ZrSi(111)/Y₂BiO₂(103) by r2SCAN+rVV10 → work of separation 1.43 J m⁻², shortest distance across the interface 1.80 Å, contact potential difference Φ(ZrSi) − Φ(Y₂BiO₂) 0.485 eV
InN(112̄0)/AlInN₂(010) [wurtzite (10-10)], fit 2 by r2SCAN+rVV10 → work of separation 1.60 J m⁻², shortest distance across the interface 1.55 Å, interfacial dipole 0.489 eV
Pd(110)/InGaP₂(112) [zincblende (110)], fit 4 by r2SCAN+rVV10 (remark: this method failed a lab check: work of separation) → work of separation 3.12 J m⁻²
MgTiO₃(0001)/Li₃As(0001) by r2SCAN+rVV10 → work of separation 1.42 J m⁻², shortest distance across the interface 1.94 Å, interfacial dipole -0.644 eV
TeO₂(100)/Ar(100) by r2SCAN+rVV10 → work of separation 0.107 J m⁻², shortest distance across the interface 3.32 Å, interfacial dipole -0.0424 eV
MnAs(101̄0)/LaOS(110) by r2SCAN+rVV10 (remark: this method failed a lab check: work of separation) → work of separation 0.988 J m⁻²
Zr₂N₂S(0001)/Zn₂SnO₄(101) [spinel (111)] by r2SCAN+rVV10 → work of separation 1.50 J m⁻², shortest distance across the interface 1.87 Å, interfacial dipole 1.57 eV
MoSi₂(001)/RbF(100) by r2SCAN+rVV10 (remark: this method failed a lab check: work of separation) → work of separation 0.533 J m⁻²